Formula  Space group  System  Method  Remark  Result
diamond cubic silicon  Fd-3m, #227  interstitial copper atom adjacent to a zinc substitutional  HSE06  shallow levels aren't counted  most positive stable net charge 1 e; lowest charge at which the defect is stable -1 e
4H-silicon carbide  P6<sub>3</sub>mc, #186  interstitial oxygen atom adjacent to silicon-site magnesium  HSE06  shallow levels aren't counted  most positive stable net charge 1 e; lowest charge at which the defect is stable -2 e
beta-gallium oxide  C2/m, #12  gallium-site zinc adjacent to gallium-site lithium  HSE06  the host may rearrange around Li_Ga–Zn_Ga(+1); shallow levels aren't counted  most positive stable net charge 1 e
monoclinic hafnium oxide  -  hafnium-site silicon adjacent to hafnium-site scandium  HSE06  shallow levels aren't counted  most positive stable net charge 2 e
wurtzite AlN  P63mc  C on N's site next to Hf on Al's site  HSE06  shallow levels aren't counted  most positive stable net charge 3 e; lowest charge at which the defect is stable -1 e